MS-PBEl gives TiVLiSe4 (Cm, monoclinic) (remark: doubtful: it includes the strain energy of another functional's geometry) a formation energy per atom of -1.05 eV atom⁻¹.

SCAN predicts that lanthanum yttriate (R-3, rhombohedral) (remark: doubtful: it includes the strain energy of another functional's geometry) has a formation energy per atom of -3.84 eV atom⁻¹.

BEEF-vdW predicts that a nanosheet of Zr2Hf3S6Te4 (Cm, monoclinic) (1 layer) (remark: doubtful: it includes the strain energy of another functional's geometry) has a formation energy per atom of -1.24 eV atom⁻¹.

DFT-r2SCAN predicts that Ru6Ti5As (Immm, orthorhombic) has a formation energy per atom of -0.76 eV atom⁻¹.

DFT-PBEsol gives HgCd3MgTe5 (Cm, monoclinic) a formation energy per atom of -0.42 eV atom⁻¹.

DFT-PBEsol gives Zn2BaSi2O7 (Cmcm, orthorhombic) a formation energy per atom of -2.51 eV atom⁻¹.

DFT-r2SCAN gives Ag3ScY2S6 (P31m, trigonal) a formation energy per atom of -1.54 eV atom⁻¹.

DFT (LDA) gives Ag6Na4RbCsP4 (P2/m, monoclinic) (remark: doubtful: it includes the strain energy of another functional's geometry) a formation energy per atom of -0.29 eV atom⁻¹.

MACE-MPA-0 (machine-learned potential) gives Pt2OCl2 (I41/amd, tetragonal) a formation energy per atom of -0.32 eV atom⁻¹.

r²SCAN+D4+SOC gives a sheet of Sb2SeTe2 (P-1) (1 layer) (remark: doubtful: it includes the strain energy of another functional's geometry) a formation energy per atom of -0.11 eV atom⁻¹.

WC predicts that InAlS2 (C2) (remark: doubtful: it includes the strain energy of another functional's geometry) has a formation energy per atom of -0.75 eV atom⁻¹.

r²SCAN+rVV10 gives AlGa2Pd2 (P-3m1, trigonal) a formation energy per atom of -0.63 eV atom⁻¹.